Computed values

We ran DFT (r2SCAN) on the (10-11) surface plane of Ni-Ag-Sn compound Ni2AgSn4 (No. 166) (10.9 Å thick) and found that its work function φ is 4.4 eV.